Calculated properties

lanthanum-doped o-HfO$_{2}$ (Pbcn), dopant content 6.25% of cation sites, compensating oxygen-vacancy content 1.56% of oxygen sites, epitaxially strained to the (111) plane of the polar phase at +1% biaxial strain, in its own lowest-energy orientation, single Hf$_{30}$La$_{2}$O$_{63}$ SQS
functional: r2SCAN+rVV10
average Bader charge of La: 2.16 e
average Bader charge of Hf: 2.73 e
average Bader charge of O: -1.37 e